Computed values

Formula, Space group, System, Functional, Remark, Result
an extra W atom in amorphous Si3N4, -, mean over cells' lowest sites, r2SCAN, not checked against measurements; a learned potential made the glass; the guest binds to a flaw of the glass in some cells, transition level above valence band (+4/+3) 0.11 eV; transition level above valence band (+3/+2) 0.49 eV; transition level above valence band (+2/+1) 1.29 eV; transition level above valence band (+1/0) 1.40 eV
YAl3N4, Cm, "Ag(Y), alloy with an ordered atomic arrangement", HSE06, -, zero phonon line (hole capture at charge -2) 2.11 eV; relaxation energy (hole capture at charge -2) 0.56 eV; mean phonon energy (hole capture at charge -2) 73 meV; lower bound on the Huang Rhys factor (hole capture at charge -2) 7.6; classical barrier to nonradiative capture (hole capture at charge -2) 1.08 eV; emission peak if radiative (hole capture at charge -2) 1.55 eV
bare zinc-blende ZnS(110), -, "C atom (bonded to 2 H, C and S) of intact adsorbed EtSH, coverage 0.82 per nm²", PBEsol ΔSCF on r2SCAN+rVV10 geometries, "its lab check passed, but had no case like this", "core-level C 1s binding energy (from the vacuum level of the adsorbate-free surface, calibrated to one measured line) 291.07 eV"
diamond-cubic germanium, Fd-3m, "N(Ge)-B(Ge), at the measured lattice, charge 0, C3v symmetry, local vibrational mode: the 2nd highest of 3, 2-fold degenerate", RPBE, -, "harmonic wavenumber (64-site cell, one k-point) 538 cm-1"
monoclinic ZrO2, P21/c, "Ru on Zr's site, charge -1, spin 1/2, about C1 symmetry, nucleus: O with 3 Zr at 2.14 to 2.26 Å and 1 Ru at 2.16 Å, 2.16 Å from the atom with the most spin", r2SCAN on HSE06 geometries, -, quadrupole coupling eQVzz/h of ¹⁷O -2.34 MHz; net spin on the atom (in its Voronoi cell) 0.023 electrons
low quartz (silica), -, "F(i), net spin moment: 1 μB for charge 0, 0 μB for charge -1", HISS, this method missed its lab check, transition level above valence band (0/-1) 2.72 eV; transition level below conduction band (0/-1) 6.25 eV
the reaction Ni(CH2CHCH)* → Ni* + CH2CHCH* on Ni/Si-terminated NiSi(010) (axes b < a < c), -, -, harmonic transition-state theory on rev-vdW-DF2, this method missed its lab check on barriers, "log10 of the forward rate constant in s⁻¹ (200 °C) 4.5; log10 of the forward rate constant in s⁻¹ (300 °C) 6.0; log10 of the forward rate constant in s⁻¹ (400 °C) 7.0; log10 of the backward rate constant in s⁻¹ (300 °C, per site at unit coverages) 5.3"
HZO, Pc, "N(O)-Al(Zr), polar orthorhombic phase, Hf and Zr in alternate (001) planes, charge +1, spin 1/2, on the O site with 1 Hf and 2 Zr at a mean 2.11 Å, about C1 symmetry, nucleus: O with 1 Al at 1.92 Å and 2 Hf at 2.06 to 2.13 Å, 2.68 Å from the atom with the most spin", r2SCAN on HSE06 geometries, in a test radical the isotropic part was over 25% off the all-electron value, isotropic ¹⁷O hyperfine coupling a -6.24 MHz; axial ¹⁷O hyperfine coupling b (A∥ = a + 2b) -3.54 MHz
B4 zinc oxide, -, "N(O)-Ag(Zn), charge 0, spin 1, about C1 symmetry, nucleus: Zn with 3 O at 1.95 to 1.98 Å and 1 N at 1.97 Å, 1.97 Å from the atom with the most spin", HSE06, the ground state is unsure; the isotropic part lacks core polarization, principal ⁶⁷Zn hyperfine value (smallest in size) -9.59 MHz; principal ⁶⁷Zn hyperfine value (middle in size) -13.5 MHz; principal ⁶⁷Zn hyperfine value (largest in size) -14.8 MHz
wurtzite aluminum nitride, P63mc, "Zr(Al)-Sc(Al), ground-state configuration in each charge state", HSE06, not checked against measurements, "relaxation volume (charge +1, Fermi level at the valence band top) 15.1 Å³; relaxation volume (charge +1, Fermi level at the conduction band bottom) 22.1 Å³; slope of the formation energy with tensile biaxial strain in the (001) plane (charge +1, Fermi level at the valence band top) -316 meV/%; slope of the formation energy with tensile strain under uniaxial stress along [100] (charge +1, Fermi level at the valence band top, minimum over orientations) -117 meV/%; slope of the formation energy with tensile strain under uniaxial stress along [100] (charge +1, Fermi level at the valence band top, maximum over orientations) -110 meV/%"
"Si(111)(2×2) surface reconstructed with adatoms and rest atoms, no adsorbates", -, "etch step NF3(g) → F (on 1 Si) + NF2 (on 1 Si) (NF3 breaking its N-F bond), surface area of 1.54 nm² per cell", RPBE//r2SCAN+rVV10, not checked against measurements, activation barrier (from the adsorbed state) 0.27 eV; transition-state energy (relative to the separated reactants) 0.38 eV; reverse barrier 4.54 eV; overall barrier (largest rise from any state to a later one) 0.38 eV
hydroxylated anatase TiO2(001) slab with 4.7 terminally bound OH per nm² of surface, -, "Cl atom (bonded to Si, and to Ti of the surface) of intact adsorbed SiH2Cl2, coverage 0.78 × 10¹⁴ cm⁻²", r2SCAN+rVV10, "the real surface's full reconstruction is left out; partly dissociated, with a bond stretched by over 18%", bond length Cl-Si 2.51 Å; bond length Cl-Ti (to the surface) 2.43 Å; height above the adsorbate-free surface's top heavy atom 0.8 Å